{"compound": "shorted thin-film capacitor of wurtzite-structured Ga0.67Sc0.33N(0001) with Ta-terminated TaC(111) as top and bottom electrodes", "system": "thickness 8 cation layers, zigzag-chain ordering of the minority cation, B1-TaC strained to the film's in-plane lattice, single domain, abrupt interfaces, P pointing from the first layer to the last", "method": "r²SCAN+rVV10", "remark": "not checked against measurements", "out-of-plane polar cation-anion offset in cation plane 1 [Å]": 0.57, "out-of-plane polar cation-anion offset in cation plane 2 [Å]": 0.57, "out-of-plane polar cation-anion offset in cation plane 3 [Å]": 0.56, "out-of-plane polar cation-anion offset in cation plane 4 [Å]": 0.56, "out-of-plane polar cation-anion offset in cation plane 5 [Å]": 0.56, "out-of-plane polar cation-anion offset in cation plane 6 [Å]": 0.57}